Simulation summary

LDA on r2SCAN+rVV10 geometries predicts that a shorted capacitor of polar (Pca21) Hf0.5Zr0.5O2 (111) between Ru(0001) electrodes (6 cation planes thick, ordered alloy, hcp Ru strained to fit the film, abrupt single-domain model, polarization counted from cubic fluorite, with Al in place of the metal of the electrode's first plane at its top interface) (remark: not checked against measurements; such voltages were far off in lab checks, mostly with the wrong sign) has a built-in potential Vbi (n-type Schottky barrier at the top electrode minus that at the bottom, at D = 0) of -0.52 V.

HSE06 on r2SCAN+rVV10 geometries gives Gd in place of Hf paired with a vacancy of O at the 180° domain wall on (100) in polar orthorhombic (Pca21) HfO2 (with the tetragonal pattern reversed and the polar layers in register, charge +1, defect at (0, 0, 0) and (0.25, -0.25, 0.25) of the non-polar parent's cell, 3-fold O site, one defect per 51 Å² of wall) (remark: not checked against measurements; uncorrected for its images' field, which can attract the wall) a magnitude of the energy change of the defect from one domain to the other of 0.016 eV.